Simulation summary

Crystal; Symmetry; Method; Result
Au4 Mn1 Se4; I-42m; AM05; "D(E) averaged from about 0.2 eV below to about 0.2 eV above EF 0.459 states/eV per atom; spin polarization near the Fermi level 40.03 %; maximum local spin moment 3.796 μ_B"
Al7 As1 Sb6; I-4m2; HSE; elastic Debye temperature θD 310.2 K